Calculated properties

According to r2SCAN+rVV10 shifted to the HSE06 gap, orthorhombic ordered CdTe0.75S0.25 (Pmm2, #25) has a refractive index at 589 nm (along a) of 2.80, a refractive index at 589 nm (along b) of 2.88 and a refractive index at 589 nm (along c) of 2.89.
According to r2SCAN+rVV10 shifted to the HSE06 gap, orthorhombic PTeCl9 (Ima2, #46) has a refractive index at 589 nm (along a) of 2.08, a refractive index at 589 nm (along b) of 2.17 and a refractive index at 589 nm (along c) of 2.18.
According to r2SCAN shifted to the HSE06 gap, rhombohedral Ca2Pd3O8 (R-3m, #166) has a refractive index at 589 nm (across c) of 2.61 and a refractive index at 589 nm (along c) of 2.36.
At the r2SCAN shifted to the HSE06 gap level, KCu2(SO4)2(OH)·H2O (Cm) shows a refractive index at 589 nm (at 24° from c) of 1.63, a refractive index at 589 nm (along b) of 1.67 and a refractive index at 589 nm (at 52° from a) of 1.75.